DFT results

When an inhibitor layer of benzenethiol (bound by PhSH + OH* → C6H5S* + H2O) on amorphous Al2O3 surface with an OH density of 7.2 nm⁻² (in-plane cell area 1.11 nm²) is calculated with ωB97M-V//r2SCAN+rVV10 (remark: r2SCAN+rVV10 missed its lab check on layers' densities and losses; one patch of a glass that a learned potential made; the slab has a lower form), the stepwise reaction energy per added molecule for a coverage increase from 0 to 0.9 molecules/nm² is -0.27 eV and the stepwise reaction energy per added molecule for a coverage increase from 0.9 to 1.8 molecules/nm² is -0.18 eV.
We ran rev-vdW-DF2 on an ordered monolayer of the phosphonic acid C18H39O3P (R-PO(OH)2 → RPO3* + H2, R = octadecyl) on unmodified TiN (100) surface (remark: not checked against measurements; a small difference, which magnifies errors; at one density or more, includes a rearrangement of the surface) and found that its differential reaction energy per molecule from 3.74 to 4.48 molecules/nm² (negative = favorable) is -3.3 eV.
We ran RPBE//r2SCAN+rVV10 on an inhibitor layer of butanethiol (bound by BuSH → C4H9S* + ½ H2) on bare (111) face of copper (in-plane cell area 1.48 nm²) (remark: r2SCAN+rVV10 missed its lab check on layers' densities and losses) and found that its stepwise reaction energy per added molecule for a coverage increase from 4 to 4.7 molecules/nm² is -0.47 eV, its stepwise reaction energy per added molecule for a coverage increase from 4.7 to 5.4 molecules/nm² is 0.47 eV, its stepwise reaction energy per added molecule for a coverage increase from 5.4 to 6.1 molecules/nm² is 0.62 eV and its stepwise reaction energy per added molecule for a coverage increase from 6.1 to 6.7 molecules/nm² is 5.07 eV.
When an ordered monolayer of the carboxylic acid C19H38O2 (R-COOH → RCOO* + ½ H2, R = octadecyl) on Ta(110) (clean surface) is calculated with optB88-vdW on rev-vdW-DF2 geometries (remark: not checked against measurements; a small difference, which magnifies errors; at one density or more, a carboxylate has bent over, and binds through its carbon too), the differential reaction energy per molecule from 3.72 to 4.35 molecules/nm² (negative = favorable) is -8.0 eV and the differential reaction energy per molecule from 4.35 to 5.21 molecules/nm² (negative = favorable) is -3.2 eV.
When an inhibitor layer of butylphosphonic acid (bound by BuPO3H2 + OH* → PC4H10O3* + H2O) on amorphous WO3 with 4.1 OH/nm² (model of the native oxide on W) (in-plane cell area 1.46 nm²) is calculated with r2SCAN+rVV10 (remark: this method missed its lab check on layers' densities and losses; one patch of a glass that a learned potential made), the stepwise reaction energy per added molecule for a coverage increase from 0 to 0.7 molecules/nm² is -1.20 eV.
When an inhibitor layer of benzoic acid (bound by PhCOOH + OH* → C7H5O2* + H2O) on methylated amorphous SiO2 with 2.8 Si-CH3/nm² and 1.4 OH/nm² (model of SiOCH) (in-plane cell area 1.45 nm²) is calculated with optB88-vdW//r2SCAN+rVV10 (remark: r2SCAN+rVV10 missed its lab check on layers' densities and losses; another form might fill its gaps; one patch of a glass that a learned potential made; the slab may have a lower form; this layer may not form), the stepwise reaction energy per added molecule for a coverage increase from 0 to 0.7 molecules/nm² is -0.20 eV and the stepwise reaction energy per added molecule for a coverage increase from 0.7 to 1.4 molecules/nm² is 0.80 eV.
When an ordered monolayer of the phosphonic acid C2H7O3P (R-PO(OH)2 → RPO3H* + H*, R = ethyl, H* on a surface anion) on bare (101) surface of anatase TiO2 is calculated with BEEF-vdW on rev-vdW-DF2 geometries (remark: not checked against measurements; a small difference, which magnifies errors; at one density or more, protons moved, so the layer isn't quite the equation's product), the differential reaction energy per molecule from 3.45 to 5.17 molecules/nm² (negative = favorable) is -0.4 eV.
We ran r2SCAN+rVV10 on an inhibitor layer of iodoethane (bound by EtI → C2H5* + I*) on amorphous HfO2 with 6.7 OH per nm² (1.19 nm² cell) (remark: this method missed its lab check on layers' densities and losses; one patch of a glass that a learned potential made) and found that its stepwise reaction energy per added molecule for a coverage increase from 0 to 0.8 molecules/nm² is -1.44 eV, its stepwise reaction energy per added molecule for a coverage increase from 0.8 to 1.7 molecules/nm² is -1.23 eV and its stepwise reaction energy per added molecule for a coverage increase from 1.7 to 2.5 molecules/nm² is -0.17 eV.
We ran rev-vdW-DF2 on an ordered monolayer of the phosphonic acid C8H19O3P (R-PO(OH)2 → RPO3H* + ½ H2, R = octyl) on bare W(110) (remark: not checked against measurements; a small difference, which magnifies errors) and found that its differential reaction energy per molecule from 3.54 to 4.04 molecules/nm² (negative = favorable) is -3.6 eV and its differential reaction energy per molecule from 4.04 to 4.72 molecules/nm² (negative = favorable) is -4.2 eV.
We ran BEEF-vdW on rev-vdW-DF2 geometries on an ordered monolayer of the phosphonic acid C8H19O3P (R-PO(OH)2 → RPO3H* + ½ H2, R = octyl) on Ir(111) (clean surface) (remark: not checked against measurements; a thicker slab probably binds a little more strongly; a small difference, which magnifies errors) and found that its differential reaction energy per molecule from 3.93 to 4.49 molecules/nm² (negative = favorable) is -1.7 eV and its differential reaction energy per molecule from 4.49 to 5.24 molecules/nm² (negative = favorable) is 0.0 eV.
We ran optB88-vdW on rev-vdW-DF2 geometries on an ordered monolayer of the thiol C11H24S (R-SH → RS* + ½ H2, R = undecyl) on Mo(110) (clean surface) (remark: not checked against measurements; a small difference, which magnifies errors) and found that its differential reaction energy per molecule from 3.58 to 4.09 molecules/nm² (negative = favorable) is -3.3 eV and its differential reaction energy per molecule from 4.09 to 4.77 molecules/nm² (negative = favorable) is -3.3 eV.
We ran rev-vdW-DF2//r2SCAN+rVV10 on an inhibitor layer of pyridine (bound by pyridine → C5H4N* + ½ H2) on bare (111) face of platinum (in-plane cell area 1.67 nm²) (remark: r2SCAN+rVV10 missed its lab check on layers' densities and losses) and found that its stepwise reaction energy per added molecule for a coverage increase from 3.6 to 4.2 molecules/nm² is -0.74 eV and its stepwise reaction energy per added molecule for a coverage increase from 4.2 to 4.8 molecules/nm² is -0.05 eV.
We ran rev-vdW-DF2//r2SCAN+rVV10 on an inhibitor layer of HCOOH (bound by HCOOH + NH2* → CHO2* + NH3) on NH2/NH-terminated amorphous Si3N4 (4.3 NH2/nm², 4.3 NH/nm²) (in-plane cell area 1.16 nm²) (remark: r2SCAN+rVV10 missed its lab check on layers' densities and losses; one patch of a glass that a learned potential made; the slab has a lower form) and found that its stepwise reaction energy per added molecule for a coverage increase from 0 to 0.9 molecules/nm² is -0.67 eV, its stepwise reaction energy per added molecule for a coverage increase from 0.9 to 1.7 molecules/nm² is -0.43 eV, its stepwise reaction energy per added molecule for a coverage increase from 1.7 to 2.6 molecules/nm² is -0.39 eV, its stepwise reaction energy per added molecule for a coverage increase from 2.6 to 3.4 molecules/nm² is -0.31 eV and its stepwise reaction energy per added molecule for a coverage increase from 3.4 to 4.3 molecules/nm² is -0.31 eV.
When an ordered monolayer of the carboxylic acid C19H38O2 (R-COOH → RCOO* + H*, R = octadecyl, H* on a surface anion) on bare Cu2O(111) is calculated with BEEF-vdW on rev-vdW-DF2 geometries (remark: not checked against measurements; a non-stoichiometric surface may be more stable; a small difference, which magnifies errors; at one density or more, not every molecule is bonded to the surface; at one density or more, protons moved, so the layer isn't quite the equation's product; at one density or more, includes a rearrangement of the surface), the differential reaction energy per molecule from 3.23 to 4.84 molecules/nm² (negative = favorable) is -1.0 eV.
When an inhibitor layer of 3-hexyne (bound by hexyne → C6H9* + ½ H2) on bare Co(0001) (1.47 nm² cell) is calculated with rev-vdW-DF2//r2SCAN+rVV10 (remark: r2SCAN+rVV10 missed its lab check on layers' densities and losses), the stepwise reaction energy per added molecule for a coverage increase from 0 to 0.7 molecules/nm² is -2.32 eV, the stepwise reaction energy per added molecule for a coverage increase from 0.7 to 1.4 molecules/nm² is -2.33 eV, the stepwise reaction energy per added molecule for a coverage increase from 1.4 to 2 molecules/nm² is -2.33 eV, the stepwise reaction energy per added molecule for a coverage increase from 2 to 2.7 molecules/nm² is -1.85 eV, the stepwise reaction energy per added molecule for a coverage increase from 2.7 to 3.4 molecules/nm² is -0.58 eV and the stepwise reaction energy per added molecule for a coverage increase from 3.4 to 4.1 molecules/nm² is 0.51 eV.
We ran ωB97M-V//r2SCAN+rVV10 on an inhibitor layer of pyridine (bound by pyridine → pyridine*) on amorphous Ta2O5 surface with an OH density of 4.7 nm⁻² (in-plane cell area 1.27 nm²) (remark: r2SCAN+rVV10 missed its lab check on layers' densities and losses; one patch of a glass that a learned potential made; the slab has a lower form) and found that its stepwise reaction energy per added molecule for a coverage increase from 0 to 0.8 molecules/nm² is -1.54 eV.
We ran rev-vdW-DF2 on an ordered monolayer of the phosphonic acid C6H7O3P (R-PO(OH)2 → RPO3H* + ½ H2, R = phenyl) on bare Ru(0001) (remark: not checked against measurements; a small difference, which magnifies errors) and found that its differential reaction energy per molecule from 3.17 to 3.97 molecules/nm² (negative = favorable) is -3.0 eV and its differential reaction energy per molecule from 3.97 to 4.54 molecules/nm² (negative = favorable) is -2.3 eV.
We ran r2SCAN+rVV10 on rev-vdW-DF2 geometries on an ordered monolayer of the alkene C14H25F3 (Si-H* + R-CH=CH2 → Si-CH2CH2R*, R = 12,12,12-trifluorododecyl) on H–Si(111) (one H on each surface Si) (remark: not checked against measurements; a small difference, which magnifies errors) and found that its differential reaction energy per molecule from 3.13 to 3.91 molecules/nm² (negative = favorable) is -2.7 eV.
We ran optB88-vdW//r2SCAN+rVV10 on an inhibitor layer of butanethiol (bound by BuSH + OH* → C4H9S* + H2O) on hydroxylated wurtzite ZnO(0001), with 5.6 bridging OH per nm² (1.44 nm² cell) (remark: r2SCAN+rVV10 missed its lab check on layers' densities and losses) and found that its stepwise reaction energy per added molecule for a coverage increase from 4.2 to 4.9 molecules/nm² is -1.21 eV and its stepwise reaction energy per added molecule for a coverage increase from 4.9 to 5.5 molecules/nm² is -1.02 eV.
When an inhibitor layer of butanethiol (bound by BuSH + OH* → C4H9S* + H2O) on disordered RuO2 on Ru(0001) with an OH density of 3.8 nm⁻² (ruthenium native-oxide model) (in-plane cell area 1.57 nm²) is calculated with RPBE//r2SCAN+rVV10 (remark: r2SCAN+rVV10 missed its lab check on layers' densities and losses; its electronic state is in doubt; one patch of a glass that a learned potential made; sensitive to the site), the stepwise reaction energy per added molecule for a coverage increase from 0 to 0.6 molecules/nm² is -0.68 eV, the stepwise reaction energy per added molecule for a coverage increase from 0.6 to 1.3 molecules/nm² is -0.68 eV, the stepwise reaction energy per added molecule for a coverage increase from 1.3 to 1.9 molecules/nm² is -0.32 eV, the stepwise reaction energy per added molecule for a coverage increase from 1.9 to 2.5 molecules/nm² is -0.15 eV, the stepwise reaction energy per added molecule for a coverage increase from 2.5 to 3.2 molecules/nm² is -0.50 eV and the stepwise reaction energy per added molecule for a coverage increase from 3.2 to 3.8 molecules/nm² is 0.13 eV.